Calculated properties

CoSi (P213), S migration by the interstitial mechanism, under 1 bar of S2, as if the solution stayed dilute and no compound formed; r2SCAN+rVV10 + harmonic transition-state theory on rescaled r2SCAN geometries and vibrations (remark: not checked against measurements; the small cell strains the interstitial, raising its energy; the small cell strains the saddle, raising its energy); log10 of the permeability in atoms/(m s) (100 °C): -75.1; log10 of the permeability in atoms/(m s) (400 °C): -34.4; log10 of the permeability in atoms/(m s) (800 °C): -15.5
N(CH$_3$)$_2$ adsorbate on Al/Cu-terminated θ-phase CuAl$_2$(101); RPBE//rev-vdW-DF2 (remark: the same calculation in rev-vdW-DF2 missed its lab check); formation energy (against CH4(g), NH3(g) and H2(g)): 1.85 eV
α-quartz SiO$_2$(0001) surface with 9.7 geminal OH groups per nm², etch step (*O)SiF3 + F2(g) → *OF + SiF4(g) (F2 breaking the last Si-O back bond; once the site has reacted with 1 HF), 1.44 nm² surface cell; r2SCAN+rVV10; highest occupied level of the slab (before the step, relative to vacuum): -8.18 eV; lowest unoccupied level of the slab (before the step, relative to vacuum): -1.93 eV; highest occupied level of the slab (after the step, with any gaseous product gone, relative to vacuum): -8.12 eV; lowest unoccupied level of the slab (after the step, with any gaseous product gone, relative to vacuum): -4.07 eV
Ru (P6$_3$/mmc), free-standing (11$\bar{2}$0) nanofilm (thickness 0.68 nm), 5 atomic planes, ordered array of 5 O adatoms per nm² on the upper surface; r²SCAN (remark: magnetic here, unlike the bulk, perhaps spuriously); height of O above the film's highest atom: 0.83 Å; shortest distance from adsorbed O to Ru: 1.99 Å
in-plane Zr diffusion at the Cu(111)/TiN(111) coincidence interface (N-terminated TiN), 4:3 lattice match, 30° rotation, strains of -2.4% and -2.4% in TiN; r²SCAN (remark: this method missed its lab check; an idealized interface); energy of the substitutional Zr above the most stable state of Zr there: 0.19 eV; energy of the pair of substitutional Zr and a vacancy on Cu sites above the most stable state of Zr there: 0.00 eV
reaction Mo(CH2CHCH2)Cp(CO)2* → Mo(CH2CHCH2)Cp(CO)* + CO* on Mo(110) precovered with 11.4 O per nm², surface cell area 1.75 nm²; RPBE//rev-vdW-DF2 (remark: the layer has a lower arrangement that the search missed; the layer rearranges into a higher form than its reference, and a lower one may exist; only an estimate, as no saddle converged); energy of the transition state relative to the gas-phase reactant: 3.36 eV; energy of the transition state less that on the clean surface, both relative to the gas: 5.29 eV
HBr/α-Al$_2$O$_3$(1$\bar{1}$02) (clean surface), undissociated, 0.82 molecules/nm²; r2SCAN+rVV10 (remark: at best metastable, as a reacted form is lower in r2SCAN+rVV10); net Bader charge on the adsorbate: 0.01 e; vacuum level shift on adsorption: -0.40 eV
amorphous In-Ga oxide (In:Ga = 1:5), O atom (bonded to 4 Ga; 2.43 Å from the defect) at an O vacancy (charge +2; the missing O was bonded to 1 In and 2 Ga; nearest metals Ga at 2.2 Å, Ga at 2.4 Å, Ga at 2.8 Å, Ga at 2.8 Å and In at 2.9 Å); LAK on r2SCAN geometries (remark: such values missed their lab check; a learned potential made the glass); quadrupole coupling C_Q of ¹⁷O: 3.39 MHz
additional O atom in a-Ta$_{39}$Al$_{14}$N$_{47}$, avg. across cells; r2SCAN on a learned potential's geometries (remark: a lower path may have been missed; an unconverged hop may be higher; a learned potential made the glass); mean hop length along the easiest endless path: 1.5 Å
gas-phase ion-pair formation e⁻ + FeCpMe(CO)2 → FeCpMe(CO)⁻ + CO⁺ + e⁻; B2GP-PLYP-D3(BJ)//ωB97X-D3(BJ) (remark: not checked against measurements; the double hybrid and the other functionals disagree; spin-contaminated); thermochemical threshold energy at 0 K: 15.57 eV
oxygen vacancy in amorphous In–Zn–O (In:Zn = 2:1), N = 168 atoms, sample 4, E$_F$ − E$_{CBM}$ = 0, with respect to ½O$_2$; HISS (remark: a learned potential made the glass; not checked against measurements); formation energy at the most stable site (charge +2): 1.94 eV
zincite (ZnO), vacancy-tin pair (V$_{Zn}$–Sn$_{Zn}$), lowest-energy configuration for each charge state; HSE (remark: it may have changed its form; not checked against measurements); transition level above the valence band top at a hydrostatic volume change of -1.5% (+2/+1): 0.061 eV